Calculated properties

We ran hybrid DFT (HSE06) on a Si dangling bond (backed by three O) near the interface of SiO2 on Si(001) (model 3) (3.6 Å into the amorphous SiO2 from interface 2, total charge 0, reaction: Si-H + HF → Si-F + H2) (remark: one path at one site in one model; not checked against measurements) and found that its energy of reaction (final minus initial state) is -0.84 eV.
When the reaction Ru(CH2CHCH2)(cod)* → Ru(cod)* + CH2CHCH2* on Ru(0001) (cod: 1,5-cyclooctadiene) is calculated with RPBE//rev-vdW-DF2 (remark: the saddle has no imaginary mode on a rigid slab), the activation barrier relative to the adsorbed reactant is 0.08 eV.
When an isolated system of two neutral rhenium atoms (lowest-energy spin-unrestricted solution found) is calculated with scalar-relativistic PBE0 (remark: unlike r2SCAN's), the net number of unpaired electrons at 0.45 Å is 0.00 and the net number of unpaired electrons at 1.3 Å is 2.
When the reaction SiH4(g) → SiH3* + H* (dissociative adsorption) at the two atoms of one dimer (bare Ge and bare Ge) on clean Si(001)-2×1 with its outermost two layers replaced by Ge (lateral cell area of 2.36 nm²) is calculated with RPBE//r²SCAN+rVV10 (remark: r2SCAN+rVV10 missed its lab check on barriers), the Ea from the adsorbed state is 0.77 eV, the TS energy vs. separated reactants is 0.86 eV, the barrier for the reverse reaction is 1.66 eV and the max(Ej − Ei) over all states i and later states j of the reaction path is 0.86 eV.